Calculated properties

PBEsol predicts that monoclinic tantalum molybdenum carbide (Ta5MoC6) (C2/m, monoclinic) (at 5 gigapascals) has a DOS within ~0.4 eV of EF of 0.339 states/eV per atom.
optB88-vdW gives hexagonal titanium tantalum niobium carbide (Ti3TaNb2C6) (P-6, hexagonal) (in the unit cell of V3TaNb2C6) a DOS within ~0.4 eV of EF of 0.664 states/eV per atom.